DFT results

Within MACE-MPA-0 (machine-learned potential), HfMn3P2 (I4mm) is found to have a volume per atom of 13.5 A^3/atom. HfS3 (P21/m) (-1.5% uniaxial strain along [010]) was studied in r2SCAN+D3(BJ), where its volume per atom equals 20.1 A^3/atom. Within DFT (PBEsol), Al7GaC2O8 (Cm) is found to have a volume per atom of 12.6 A^3/atom. Within MACE-MPA-0 (machine-learned potential), PdNiAs (P-62m, #189) is found to have a volume per atom of 14.1 A^3/atom. Within r2SCANh, CuAgB2S4 (I-4, #82) ((100) biaxial strain, ε = +2.4%) is found to have a volume per atom of 15.5 A^3/atom. Within DFT (PBEsol), In3AlN3Sb (P3m1, #156) is found to have a volume per atom of 18.1 A^3/atom. SnGe2Te3 (Cm, #8) was studied in DFT (r2SCAN), where its volume per atom equals 30.0 A^3/atom. Within DFT-LDA, La2InGe3Al4 (Amm2, #38) is found to have a volume per atom of 20.5 A^3/atom.